Computed values

compound  symmetry  theory  result
orthorhombic Dy3Tl5  Cmcm  DFT (r2SCAN)  mean Bader basin volume (Dy) 19.4 Å³; mean Bader basin volume (Tl) 30.6 Å³
orthorhombic SrFe2In3  Cmcm  DFT (r2SCAN)  plasma frequency 1.82 eV; rms Fermi velocity 2.40 ×10⁵ m/s; resistivity times mean free path 40.4 ×10⁻¹⁶ Ω m²; lowest plasma frequency 0.90 eV; highest plasma frequency 2.71 eV; resistivity times mean free path along best axis 19.1 ×10⁻¹⁶ Ω m²
tetragonal Ba2MgCu2  P4/mbm  DFT (r2SCAN)  nearest neighbours (Cu–Cu) 2.47 Å; nearest neighbours (Ba–Cu) 3.33 Å; nearest neighbours (Mg–Cu) 3.38 Å
tetragonal YTa2Si2  I4/mmm  DFT (r2SCAN)  mean Bader charge (Y) 1.70 e; mean Bader charge (Ta) 0.51 e; mean Bader charge (Si) -1.37 e
cubic CuMn2Te4  Fd-3m  r²SCAN+rVV10  mean Bader basin volume (Cu) 16.7 Å³; mean Bader basin volume (Mn) 12.6 Å³; mean Bader basin volume (Te) 33.9 Å³
orthorhombic Ce3AuS6  Cmc21  DFT (r2SCAN)  electron mass (along a) 11 m_e
monoclinic Ag4SbTe2  C2  r²SCAN+rVV10  volume 24 Å³/atom
Sr2GdWO6  C2/m  hybrid DFT (HSE06)  theoretical band gap 1.2 eV